Calculated properties

RPBE//r²SCAN+rVV10 run on Ge(111), with one H on each top Ge atom, etch step (*Ge)GeH2Cl + HF(g) → *GeH + GeH2ClF(g) (HF breaking the last Ge-Ge back bond), 1.25 nm² cell (remark: not checked against measurements) finished: reactant adsorption energy (negative if bound) = -0.10 eV, relative energy of the separated products (separated reactants = 0) = -0.20 eV, reaction energy ΔE_r (free reactants to adsorbed products, desorption excluded) = -0.08 eV, desorption energy E_des of the volatile product = -0.12 eV
r²SCAN+rVV10 run on alpha-cristobalite SiO2 (101) surface, single silanol coverage 4.9 /nm², reaction O-VCl3* + H2O → O-VCl2(OH)* + HCl (co-reactant's ligand exchange; following O-H* + VCl4 → O-VCl3* + HCl; the grafted V is bonded to one O and one OH of the surface), 1.63 nm² cell (remark: not checked against measurements) finished: adsorption energy before reaction (negative if bound) = -1.06 eV, reaction energy after desorption of the gaseous product, relative to the separated reactants = 0.12 eV, overall reaction energy at the best site found, separated reactants to separated products = 0.01 eV, E(adsorbed products) − E(separated reactants), before desorption = -0.37 eV, desorption energy of the gas-phase product = 0.48 eV
r²SCAN+rVV10 run on hydroxylated wurtzite ZnO(0001) with 5.6 bridging OH/nm², reaction O-ZnMe* + H2O → O-Zn(OH)* + CH4 (co-reactant's ligand exchange; following O-H* + ZnMe2 → O-ZnMe* + CH4; the grafted Zn is bonded to one O and one OH of the surface), 1.08 nm² cell (remark: not checked against measurements; the polar slab has an unscreened field) finished: adsorption energy before reaction (negative if bound) = -1.22 eV, reaction energy after desorption of the gaseous product, relative to the separated reactants = -0.93 eV, E(adsorbed products) − E(separated reactants), before desorption = -1.11 eV, desorption energy of the gas-phase product = 0.18 eV
rev-vdW-DF2//r²SCAN+rVV10 run on H:Si(100)-2×1 with both atoms of every dimer singly terminated, reaction Si-H* + AlCl3 → Si-Cl* + AlHCl2 (ligand's swap with surface hydrogen), 1.18 nm² cell (remark: not checked against measurements) finished: reactant adsorption energy (negative if bound) = -0.74 eV, ΔE from infinitely separated reactants to infinitely separated products = 0.48 eV, energy of reaction with all products still adsorbed, relative to the isolated reactants = -0.30 eV, E_des of the gas-phase product = 0.78 eV
HSE06-D3(BJ)//r²SCAN+rVV10 with a CCSD(T) cluster correction run on β-Si3N4(0001) with respective NH2 and NH surface densities of 6.0 and 6.0 nm⁻², reaction N-SiH2(NMe2)* + NH3 → N-SiH2(NH2)* + HNMe2 (co-reactant's ligand exchange; following N-H* + SiH2(NMe2)2 → N-SiH2(NMe2)* + HNMe2; the grafted Si is bonded to one NH of the surface), 1.50 nm² cell (remark: not checked against measurements) finished: reactant adsorption energy (negative if bound) = -0.27 eV, ΔE from infinitely separated reactants to infinitely separated products = 0.13 eV, energy of reaction with all products still adsorbed, relative to the isolated reactants = -0.11 eV, E_des of the gas-phase product = 0.24 eV
r²SCAN+rVV10 run on hydroxylated α-Al2O3(0001) (15.3 bridging OH nm⁻²), reaction O-GaEt2* + H2O → O-GaEt(OH)* + C2H6 (co-reactant's ligand exchange; following O-H* + GaEt3 → O-GaEt2* + C2H6; the grafted Ga is bonded to one O and one OH of the surface), 1.37 nm² cell (remark: not checked against measurements; includes a rearrangement of the surface) finished: reactant adsorption energy (negative if bound) = -0.74 eV
HSE06-D3(BJ)//r²SCAN+rVV10 with a CCSD(T) cluster correction run on diamond(100)-(2×1):H, one H per dimer carbon atom, etch step (*C)2(*CH)CH + NF2(g) → (*C)2(*CH)C• + NHF2(g) (NF2• taking H), 1.01 nm² cell (remark: not checked against measurements) finished: reactant adsorption energy (negative if bound) = -0.09 eV, relative energy of the separated products (separated reactants = 0) = 1.34 eV
r²SCAN+rVV10 run on AlN(10-10) at zero adsorbate coverage, etch step *AlCl2 + Cl2(g) → *AlCl2-Cl + Cl (on 1 Al and 1 N), where Cl is shared with Al (Cl2 splitting its Cl-Cl bond; once the site has reacted with 2 Cl2), 0.93 nm² cell (remark: not checked against measurements) finished: adsorption energy before reaction (negative if bound) = -1.22 eV
HSE06-D3(BJ)//r²SCAN+rVV10 run on otherwise pristine GaN(11-20) surface, reaction H2O(g) + Cl* → OH* + HCl(g) (exchange with a surface group; the molecule's H atom bonds to the surface group's Cl atom, and the rest of the molecule stays on the surface) at a surface Ga atom, a neighbouring N bears H, 1.14 nm² cell (remark: not checked against measurements) finished: reactant adsorption energy (negative if bound) = -1.63 eV, ΔE from infinitely separated reactants to infinitely separated products = 0.73 eV